Calculated properties

Na₄Y₂ScInS₈ (space group C2/m, No. 12), +3% biaxial strain in (100), no Poisson relaxation / PET-OMat-S+D3(BJ) (machine-learned potential) / E(ε) − E(0): 13.96 meV/atom / avg. in-plane stress (+ = tension): 3.250 GPa
CeV₂ (space group P6/mmm, No. 191), at the lattice parameters of LuV₂ / r2SCAN meta-GGA / near-Fermi-level density of states (DOS, window half-width ≈ 0.2 eV): 1.831 states/eV per atom / average vF: 2.312 10⁵ m/s / spin polarization near EF: 20.17 % / largest local spin magnetic moment μ_spin: 0.537 μ_B
Cs2NaTiCl6 (space group Fm-3m) / r2SCAN meta-GGA (remark: doubtful: the average over energy may be far from the value at the Fermi level itself, and can even change the other way) / near-Fermi-level density of states (DOS, window half-width ≈ 0.2 eV): 0.769 states/eV per atom
C₄H₅BrClN₃ (space group P1̄, No. 2), under biaxial strain of +3% in the (001) plane / HISS / calculated bandgap energy: 4.1 eV